First-principles data

DFT (PBE) predicts that rhombohedral Li2TaNbO6 [R3, No. 146] has a volume of 10.9 Å³/atom.
PET-MAD-S 1.6 (machine-learned potential) predicts that orthorhombic PdAuSn8 [C222, No. 21] (+1.6% uniaxial strain parallel to [010]) has a volume of 25.0 Å³/atom.